Simulation summary

double perovskite Sr2FeOsO6 by r2SCAN+U -> magnetic moment 0.00 μB per atom
Au2UTe6 [P4/nmm] by r2SCAN+rVV10 -> maximum local moment m_max 2.59 μ_B, magnetic polarization J 0.00 T, absolute value of the spin polarization at E_F 0.00 %, FM stabilisation energy against the most favourable competing order -263 meV per magnetic atom
ScNiAg3Bi3 [Pmm2] by r2SCAN+rVV10 -> ρ_calc 9.87 g/cm³, energy relative to competing phases 56 meV atom⁻¹, E_coh per atom 3.50 eV per atom, Fermi-level density of states 0.27 per eV per atom
CuCrO4 (cupric chromate) [Cmcm] by r²SCAN -> magnetic moment 0.00 μB per atom